Computed values

TiAgScSeS3 [C2/m]; r2SCAN meta-GGA; energy of mixing from ScAgTiS4 and ScAgTiSe4 in the Imma structure: 8.950 meV/atom
Zr6HfSc [Amm2], Nb substituting for Hf, 1 in 4; r2SCAN meta-GGA; lattice constant a: 5.117 Å; lattice constant b: 6.487 Å; lattice constant c: 11.20 Å; mean distance from the doped site to its 12 nearest neighbours: 3.175 Å; change in volume per atom: -0.689 %
Al6Fe [Cmcm]; optB86b-vdW; density of states within about 0.4 eV of the Fermi level: 0.337 states/eV per atom
BaAsP2 [P-1]; PET-OMat-S (machine-learned potential); volume: 26.5 Å³/atom
MoPAs [C2/m], neutral vacancy on the As sublattice, 36-atom cell; r2SCAN meta-GGA; mean outward shift of the defect site's first shell of neighbours: 0.000 Å; largest shift of a host atom: 0.163 Å
Sn4Ni2Co(110) slab [C2/m], 11.3 Å film; HSE03 (remark: doubtful: it includes the strain energy of another functional's geometry); surface energy: 1.25 J/m2
NbKO3 [Pm], Rh substituting for Nb, 1 in 6; r2SCAN+D3(BJ); substitution energy: 8.91 eV
Ti3Si2 [P4/mbm]; DFT-LDA; density of states within about 0.4 eV of the Fermi level: 0.812 states/eV per atom
SnSc5Te5(100) slab [C2/m], 6.1 Å film; HSE06 hybrid DFT (remark: doubtful: it includes the strain energy of another functional's geometry); surface energy: 1.09 J/m2
Cu2UP2O10 [C2/m]; r2SCAN meta-GGA; largest spin moment on one atom: 0.715 μB
antifluorite Li2O(311) slab, 18.0 Å film; DFT-LDA; calculated smallest direct gap: 3.076 eV
Fr3IrF6 [Fm-3m], (110) surface, 10.2 Å film; DFT (PBEsol); surface energy: 0.24 J/m2